First-principles data

SevenNet-l3i5 (machine-learned potential) gives Hf3ZrO8 (I-42m) a cell volume per atom of 11.4 Å³/atom.
DFT (PBEsol) gives BaSrTiO4 (#107) a cell volume per atom of 14.3 Å³/atom.
SevenNet-0 (machine-learned potential) predicts that NbOS (#65) has a cell volume per atom of 15.8 Å³/atom.
rigid-ion Morse (force field) gives SrSc2SnO6 (#155) a cell volume per atom of 12.8 Å³/atom.